At the HSE06 level, the H–Ge complex (H(i)–Ge(Si)) in 4H-SiC in P63mc, #186 (at the k site of Si, total magnetic moment 1 μ_B for q = 0 and 0 μ_B for q = -1) (remark: one charge is never the lowest (negative U); the pair isn't bound at some charges; such values missed their lab check) shows an emission FWHM at 0 K for electron capture in charge state 0 of 0.52 eV.
At the HSE06 level, Ca on Hf's site next to interstitial F in monoclinic HfO2 in P21/c (net spin 1 μB at charge -2 and 0 μB at charge -3, in a metastable form at charge -3) (remark: one charge is never the lowest (negative U); such values missed their lab check) shows an emission FWHM at 0 K for electron capture in charge state -2 of 0.67 eV.
According to HSE06, Au incorporated on the Ga sublattice (Au(Ga)) in beta-Ga2O3 (Ga site surrounded by 6 O atoms averaging 2.00 Å away, m_tot(q = +2) = 0 μB, m_tot(q = +1) = 1 μB) (remark: such values missed their lab check) has an emission FWHM at 0 K for electron capture in charge state +2 of 0.55 eV.
According to HSE06, Pt incorporated on the Ga sublattice (Pt(Ga)) in GaP (net magnetization 0 μB (q = -1), 1 μB (q = -2)) (remark: the spin is unsure; a lower electronic state was found; such values missed their lab check) has an emission FWHM at 0 K for electron capture in charge state -1 of 0.13 eV.
At the r²SCAN level, a substitutional Na impurity (Na(C)) in C in Fd-3m, #227 (spin-polarized, total moment 0 μB at charge state +1 and 1 μB at charge state 0, not the lowest-energy structure but a metastable one at charge state 0) (remark: the spin is unsure; may be a broken-symmetry spin state; such values missed their lab check) shows an emission FWHM at 0 K for electron capture in charge state +1 of 0.12 eV and an emission linewidth at 0 K for hole capture by the 0 charge state of 0.17 eV.
According to DD-r2SCAN, the H–Cu complex (H(i)–Cu(Ga)) in GaAs (net magnetization 1 μB (q = 0), 0 μB (q = -1)) (remark: such values missed their lab check) has an emission FWHM at 0 K for electron capture in charge state 0 of 0.09 eV and an emission linewidth at 0 K for hole capture by the -1 charge state of 0.08 eV.
According to HISS, Rh on Hf's site in HfZrO4 in Pc (net spin 1 μB at charge -4 and 0 μB at charge -5, in a metastable form at charge -4) (remark: it has rearranged away from the named sites; one charge is never the lowest (negative U); the host also self-traps holes; such values missed their lab check) has an emission linewidth at 0 K for hole capture by the -5 charge state of 0.50 eV.
At the r²SCAN level, the C–Bi complex (C(i)–Bi(Si)) in Si (net magnetization 1 μB (q = 0), 0 μB (q = -1)) (remark: such values missed their lab check) shows an emission FWHM at 0 K for electron capture in charge state 0 of 0.10 eV and an emission linewidth at 0 K for hole capture by the -1 charge state of 0.11 eV.
According to HISS, interstitial H in cubic Y2O3 in Ia-3 (net spin 1 μB at charge 0 and 0 μB at charge -1, in a metastable form at charge 0) (remark: one charge is never the lowest (negative U); such values missed their lab check) has an emission FWHM at 0 K for electron capture in charge state 0 of 0.62 eV.
At the DD-r2SCAN level, the vacancy–B complex (Va(N)–B(Ga)) in GaN (spin-polarized, total moment 1 μB at charge state +2 and 0 μB at charge state +1, not the lowest-energy structure but a metastable one at charge state +1) (remark: one charge is never the lowest (negative U); such values missed their lab check) shows an emission FWHM at 0 K for electron capture in charge state +2 of 0.42 eV.
According to HSE06, N in an interstitial position (N(i)) in alpha-Al2O3 in R-3c, #167 (net magnetization 2 μB (q = +1), 1 μB (q = 0)) (remark: the same atoms are lower as another defect; such values missed their lab check) has an emission FWHM at 0 K for electron capture in charge state +1 of 0.56 eV and an emission linewidth at 0 K for hole capture by the 0 charge state of 0.65 eV.
According to HSE06, the H–Si complex (H(i)–Si(N)) in β-Si3N4 (N sublattice position coordinated by 3 Si atoms, mean separation 1.74 Å, total spin magnetization 1 μB (charge state -1), 0 μB (charge state -2), metastable state of the -2 defect) (remark: one charge is never the lowest (negative U); the pair isn't bound at some charges; such values missed their lab check) has an emission linewidth at 0 K for hole capture by the -2 charge state of 0.54 eV.
According to HSE06, Re incorporated on the Al sublattice (Re(Al)) in AlN (net magnetization 1 μB (q = +1), 0 μB (q = 0)) (remark: such values missed their lab check) has an emission FWHM at 0 K for electron capture in charge state +1 of 0.47 eV and an emission linewidth at 0 K for hole capture by the 0 charge state of 0.48 eV.